Calculated properties

Calculations on the reaction O-[C10H23Si]* + Hf(NMe2)4 → O-Hf(NMe2)3* + [C10H23Si]NMe2 (Hf(NMe2)4 = tetrakis(dimethylamido)hafnium) at a full inhibitor layer of (dimethylamino)dimethyl(octyl)silane (bound by SiMe2(nOct)(NMe2) + H* → SiC10H23* + C2H7N; 2.8 per nm²), less one molecule per cell, on amorphous SiO₂ with 4.1×10¹⁴ OH/cm² (cell footprint 1.45 nm²) with optB88-vdW//r²SCAN+rVV10 (remark: not checked against measurements; a higher saddle may lie on the way; an unconfirmed saddle; one patch of a glass that a learned potential made; the reference layer relaxed to a lower form; the slab has a lower form) yield a transition-state energy (relative to the separated reactants) of 1.39 eV and an activation barrier (from the adsorbed state) of 2.55 eV.

With optB88-vdW//r²SCAN+rVV10, we obtain for the reaction Hf(MeCp)2Me(OMe) → HfC13H17O(Cl)* + CH3* (in which the surface's Si-Cl bond parts, with what it took from the surface in brackets; Hf(MeCp)2Me(OMe) = methoxo(methyl)bis(methylcyclopentadienyl)hafnium) on Cl-passivated Si(100)-2×1 with each dimer atom bonded to one Cl (cell footprint 1.18 nm²) (remark: r2SCAN+rVV10 missed its lab check on barriers) an activation barrier (from the adsorbed state) of 1.69 eV and a transition-state energy (relative to the separated reactants) of 0.85 eV.

Calculations on the reaction HfCl4 → HfCl3* + Cl* at a full inhibitor layer of butyl(dimethylamino)dimethylsilane (bound by SiMe2(nBu)(NMe2) + H* → SiC6H15* + C2H7N; 2.5 per nm²) on amorphous HfO2 with 6.7 OH per nm² (1.19 nm² cell, gas at 10 Pa) with transition-state theory on ωB97M-V//r²SCAN+rVV10 (remark: not checked against measurements; from a constrained structure, not a true saddle; one patch of a glass that a learned potential made; the top may be a constrained point on the way into the layer; the top of the way in, as none of the reaction's own was located; with estimated vibrations) yield a Arrhenius activation energy of the reaction from the adsorbed state (250 °C) of 1.16 eV, a log10 of the rate constant of the reaction from the adsorbed state in s⁻¹ (250 °C) of -0.3 and a log10 of the reaction probability per collision (250 °C) of -12.5.

With rev-vdW-DF2//r²SCAN+rVV10, we obtain for the reaction Ru(EtCp)2 → C14H17Ru* + H* (by C-H scission; Ru(EtCp)2 = bis(ethylcyclopentadienyl)ruthenium) at a full inhibitor layer of 1-hexene (bound by BuCHCH2 → C6H11* + ½ H2; 4.4 per nm²), less one molecule per cell, on clean (0001) facet of Ru (cell footprint 1.57 nm²) (remark: not checked against measurements) a reaction energy (from the separated reactants to the adsorbed products) of -0.65 eV.

Calculations on (2,4-dimethylpentadienyl)(ethylcyclopentadienyl)ruthenium adsorbed on bare (001) face of TiSi₂ in the C54 structure (Strukturbericht notation) (cell footprint 1.57 nm²) with r²SCAN+rVV10 (remark: not checked against measurements; the adsorbed molecule has a nearly broken bond; the slab has a lower form) yield a molecular adsorption energy (negative if bound) of -2.88 eV.

Calculations on the reaction MoO2Br2 → MoO2Br* + Br* at a full inhibitor layer of butanethiol (bound by BuSH → C4H9S* + ½ H2; 6.1 per nm²) on clean (110) facet of W (cell footprint 1.48 nm²) with r²SCAN+rVV10 (remark: the inhibitors move aside, over an unknown barrier) yield a reacting Mo-Br distance at the transition state of 3.43 Å, a reacting Mo-W distance at the transition state of 3.48 Å and a reacting Br-W distance at the transition state of 3.62 Å.

Calculations on the reaction Ru(acac)(CO)2* + H2 → RuH(CO)2* + Hacac on β-Si3N4(0001) with 6.0 OH and 6.0 NH per nm², carrying the product of O-H* + Ru(acac)2(CO)2 → O-Ru(acac)(CO)2* + Hacac (1.50 nm² cell, gas at 10 Pa) with transition-state theory on rev-vdW-DF2//r²SCAN+rVV10 (remark: not checked against measurements; the precursor's own reaction is doubtful; the slab has a lower form) yield a Arrhenius activation energy of the reaction from the adsorbed state (250 °C) of 0.69 eV, a log10 of the rate constant of the reaction from the adsorbed state in s⁻¹ (250 °C) of 6.1, a log10 of the reverse rate constant in s⁻¹ (250 °C) of 4.3, a Arrhenius activation energy of desorption of the gaseous product (250 °C) of 1.09 eV, a log10 of the rate constant of desorption of the gaseous product in s⁻¹ (250 °C) of 7.4 and a log10 of the reaction probability per collision (250 °C) of -7.3.

Calculations on the reaction Si-H* + Hf(MeCp)2Me(OMe) → Si-Hf(MeCp)2(OMe)* + CH4 (Hf(MeCp)2Me(OMe) = methoxo(methyl)bis(methylcyclopentadienyl)hafnium) on hydrogen-terminated 4H-SiC(0001) surface with one H bonded to each topmost Si (at a gas pressure of 10 Pa, in a 0.98 nm² simulation cell) with transition-state theory on optB88-vdW//r²SCAN+rVV10 (remark: r2SCAN+rVV10 missed its lab check on sticking probabilities; a lower path may exist; on the hexagonally stacked one of this polytype's two terraces) yield a log10 of the net rate per site in s⁻¹, ignoring competing reactions (150 °C) of -20.9, a log10 of the net rate per site in s⁻¹, ignoring competing reactions (250 °C) of -17.4, a log10 of the net rate per site in s⁻¹, ignoring competing reactions (350 °C) of -15.0 and a log10 of the net rate per site in s⁻¹, ignoring competing reactions (450 °C) of -13.3.

With transition-state theory on optB88-vdW//r²SCAN+rVV10, we obtain for the reaction [C3H5O]* + Ru(EtCp)2 → EtCp* + [C3H5O]Ru(EtCp)* (Ru(EtCp)2 = bis(ethylcyclopentadienyl)ruthenium) at a full inhibitor layer of acetone (bound by acetone → C3H5O* + ½ H2; 3.4 per nm²) on clean TiN (100) facet (at a gas pressure of 10 Pa, in a 1.78 nm² simulation cell) (remark: not checked against measurements; from a constrained structure, not a true saddle; the final products' energy is unknown; with estimated vibrations) a log10 of the net rate per site in s⁻¹, ignoring competing reactions (150 °C) of -47.5, a log10 of the net rate per site in s⁻¹, ignoring competing reactions (250 °C) of -38.6 and a log10 of the net rate per site in s⁻¹, ignoring competing reactions (350 °C) of -32.5.

With rev-vdW-DF2//r²SCAN+rVV10, we obtain for the reaction Mo(PhEt)* + H2 → Mo(H2)* + PhEt (with the co-reactant's H-H bond parted) on AlN(0001), with NH2 on three in four of the top Al atoms and NH3 on the rest, carrying the product of Mo(PhEt)2 → Mo(PhEt)* + PhEt (cell footprint 1.00 nm²) (remark: not checked against measurements; a lower path may exist; from a constrained structure, not a true saddle; its electronic state is in doubt; the polar slab has an unscreened field; the precursor's own reaction is doubtful) an activation barrier (from the adsorbed state) of 1.41 eV and a transition-state energy (relative to the separated reactants) of 1.34 eV.

With transition-state theory on optB88-vdW//r²SCAN+rVV10, we obtain for tricarbonyl(trimethylenemethane)ruthenium adsorbed on a full inhibitor layer of butanethiol (bound by BuSH → C4H9S* + ½ H2; 5.0 per nm²), less one molecule per cell, on Mo(110) with a (2×1) array of threefold-coordinated O adatoms at a coverage of 0.5 ML (cell footprint 1.82 nm²) (remark: not checked against measurements; the reference layer relaxed to a lower form; with estimated vibrations) a log10 of the rate constant of molecular desorption in s⁻¹ (150 °C) of 11.4 and a log10 of the rate constant of molecular desorption in s⁻¹ (250 °C) of 12.6.

With transition-state theory on r²SCAN+rVV10, we obtain for the reaction O-H* + MoOCl4 → O-MoOCl3* + HCl on rutile SnO₂(110) bearing 4.7 on-top (terminal) OH and 4.7 bridging OH per square nanometre (at a gas pressure of 10 Pa, in a 1.29 nm² simulation cell) (remark: this method missed its lab check on sticking probabilities; a higher saddle may lie on the way; a lower path may exist; a lower, reacted state exists; includes a surface proton's move; other bonds change too; sensitive to the slab's thickness; the products lie above the transition state; the saddle covers only an earlier part of the step; the saddle covers only part of the step; the saddle may be that of another motion) a log10 of the prefactor of the reaction from the adsorbed state in s⁻¹ (250 °C) of 12.6.